DFT results

compound, case, theory, remark, log10 of the frequency factor for reaction of the adsorbed molecule in s⁻¹ at 250 °C, log10 of the rate constant from the adsorbed state in s⁻¹ at 250 °C
clean Ru(0001), "reaction [S]* + Ru(EtCp)2 → EtCp* + [S]Ru(EtCp) (Ru(EtCp)2 = bis(ethylcyclopentadienyl)ruthenium) at a full inhibitor layer of benzenethiol (bound by PhSH → C6H5* + S* + ½ H2; 1.9 per nm²), cell footprint 1.57 nm², gas pressure set to 10 Pa", transition-state theory on r2SCAN+rVV10, "not checked against measurements; from a constrained structure, not a true saddle; with estimated vibrations", 12.8, -11.4
OH-terminated amorphous SiO2 (4.1 OH nm⁻²), "reaction O-H* + HfCp(NMe2)3 → O-Hf(NMe2)3* + CpH (HfCp(NMe2)3 = (cyclopentadienyl)tris(dimethylamido)hafnium), cell footprint 1.45 nm², gas pressure set to 10 Pa", transition-state theory on r2SCAN+rVV10, this method missed its lab check on sticking probabilities; a lower path may exist; one patch of a glass that a learned potential made; the slab has a lower form; with estimated vibrations, 11.8, -3.1